Calculated properties

AgCsH2I4 (space group #97), keeping the CsKH2I4 lattice / r2SCAN meta-GGA / lowest optical phonon frequency at Γ (imaginary shown as negative): -69.42 cm-1 / mean high-frequency relative permittivity: 3.951 / polarization-averaged long-wavelength refractive index: 1.988
Rb2SnZn2Te4 (space group C2/m) / HSE06 hybrid DFT / computed energy band gap: 1.01 eV
Sr2Co6Al3Ga (space group P-6m2) / GGA-PBEsol / mixing energy relative to SrCo3Ga2 and SrCo3Al2 in the P6/mmm structure: 0.437 meV per atom / Hill-averaged Poisson ratio: 0.272 / isotropic aggregate VP: 5.590 km s⁻¹ / isotropic aggregate VS: 3.128 km s⁻¹ / θD^el: 418.3 K
CuAl (space group Cmme), on the lattice of AgAl / r2SCAN+SOC / computed energy band gap: 0.00 eV [observed: unstrained CuAl (C2/m): band gap = 0 eV (metallic, no gap)]
Pt3Pd3La4Ca2 (space group #139) / HSEsol / average DOS within approximately ±0.4 eV of the Fermi level: 0.461 states/eV per atom
CuBiSeO (space group #129), -0.75% biaxial strain parallel to (001) / GGA-PBEsol / out-of-plane strain normal to (001): 0.963 %
Cu2Ir2W3Mo (space group #21) / vdW-DF-C09 / average DOS within approximately ±0.4 eV of the Fermi level: 0.920 states/eV per atom
KCuO (space group I4/mmm), +3% biaxial strain in the (001) plane, other dimensions held / DD-r2SCANH / computed energy band gap: 3.92 eV
AlFe2Zr2 (space group #71), +3% uniaxial deformation along [100] / GGA-PBEsol / lowest optical phonon frequency at Γ (imaginary shown as negative): 140.2 cm-1
Rb2SiGeH6 (space group #6) / HSE06 hybrid DFT / computed energy band gap: 3.04 eV
HgMg6Se3Te4 (space group #160) / DFT-LDA / hole effective mass (harmonic mean over directions): 0.240 m_e
AlGaSSe2 (space group R3m) / r2SCAN+D3(BJ) (remark: doubtful) / hole effective mass (harmonic mean over directions): 0.522 m_e
SnSr2Se3 (space group #164) / GGA-PBEsol / conduction-band effective mass: 0.23 m_e
Ni2Nb (space group #191) / BEEF-vdW (remark: doubtful) / lowest optical phonon frequency at Γ (imaginary shown as negative): -30.34 cm-1
B2 PdCu (space group Pm-3m) / optB88-vdW / average DOS within approximately ±0.2 eV of the Fermi level: 0.888 states/eV per atom / mean magnitude of the group velocity on the Fermi surface: 3.242 10⁵ m/s
PdCaF6 (space group #225), keeping the SrPdF6 lattice / r2SCAN meta-GGA / mean nearest-neighbour distance: 1.988 angstrom / average nearest-neighbor distance at the 6-coordinate Ca site: 2.367 angstrom
SnLa4Se3 (space group #139) / GGA-PBEsol (remark: without LO-TO splitting) / highest Γ-point phonon frequency: 178 cm-1
HgNa2K2As2 (space group #166) / GGA-PBEsol / conduction-band effective mass: 0.23 m_e
Zn5Sr (space group #216) / HSE06 hybrid DFT (remark: without LO-TO splitting) / highest Γ-point phonon frequency: 188 cm-1
rock-salt yttrium arsenide / r2SCAN meta-GGA / bulk modulus B: 82 GPa
IrCr2 (space group #63) / HISS / computed energy band gap: 0.00 eV
W2SeS2Te (space group #1) / HSE06+D3(BJ) / computed energy band gap: 1.12 eV
ZrNH (space group #216) / r2SCAN meta-GGA (remark: without LO-TO splitting) / highest Γ-point phonon frequency: 1156 cm-1
Ba2SeH2 (space group #139) / GGA-PBEsol / lowest optical phonon frequency at Γ (imaginary shown as negative): 73.14 cm-1 / mean high-frequency relative permittivity: 5.448 / polarization-averaged long-wavelength refractive index: 2.334 / signed birefringence (nε − nω): 0.001
SbRh3 (space group #221), +2.4% biaxial strain parallel to (001) / DFT-LDA / average volume per atom: 15.1 Å³ per atom
Ag2LaMg (space group #166) / HSE06 hybrid DFT / lowest optical phonon frequency at Γ (imaginary shown as negative): 83.44 cm-1
Zr2Cd3Cs2S8 (space group #2) / r2SCAN+rVV10 / average volume per atom: 28.6 Å³ per atom
In3Zr4 (space group #191) / MACE-MPA-0 (machine-learned potential) / VRH shear modulus G: 50.59 GPa / modulus of elasticity (Hill average): 127.8 GPa / elastic tensor component C11: 162.4 GPa / elastic tensor component C12: 62.54 GPa / elastic tensor component C13: 48.50 GPa / elastic tensor component C33: 164.0 GPa
MoNb2Ta4 (space group #65) / HSE12 (remark: doubtful: differences from other cells or methods may come from unequal k-meshes, smearings or other settings) / highest zone-center phonon frequency of the computed cell: 325.1 cm-1
InZnHf4N2 (space group #187) / DFT-LDA / average DOS within approximately ±0.2 eV of the Fermi level: 0.316 states/eV per atom
Nb2HfO7 (space group #205), keeping the HfV2O7 lattice / HISS / computed energy band gap: 6.34 eV
Bi2O2Se (space group I4/mmm), at 10 GPa / PET-OMAD-S (machine-learned potential) / elastic tensor component C44: 42.14 GPa / Hill-averaged Poisson ratio: 0.288 / isotropic aggregate VP: 4.504 km s⁻¹ / isotropic aggregate VS: 2.457 km s⁻¹ / θD^el: 320.2 K [observed: Bi2O2Se (I4/mmm) at ambient pressure: Poisson's ratio = 0.36, longitudinal speed of sound = 3541 m/s, transverse speed of sound = 1637 m/s, or 1.637 km/s]